Computed values

r2SCAN+rVV10 run on cubic SrF₂(111) deposited on 1L HfS₂ (remark: an idealized interface; this method failed its lab check) finished: reciprocal of the relaxed-ion interface capacitance per unit area = 6.2 m²/F, EOT increase with ions allowed to relax = 2.1 angstrom
r2SCAN+rVV10 run on rhombohedral LaAlO₃(011̄2) deposited on tetragonal TiAl(001), which rearranged (remark: an idealized interface; this method failed its lab check) finished: reciprocal of the relaxed-ion interface capacitance per unit area = 0.9 m²/F, EOT increase with ions allowed to relax = 0.3 angstrom
r2SCAN+rVV10 run on SiO₂(001) [P4₁2₁2] deposited on cubic HfN(100) (remark: an idealized interface; this method failed its lab check) finished: reciprocal of the relaxed-ion interface capacitance per unit area = -0.2 m²/F, EOT increase with ions allowed to relax = -0.1 angstrom
r2SCAN+rVV10 run on amorphous SiO2 on Si(111), slab 3 of 3 (remark: an idealized interface; not checked against measurements) finished: reciprocal of the relaxed-ion interface capacitance per unit area = 5.2 m²/F, EOT increase with ions allowed to relax = 1.8 angstrom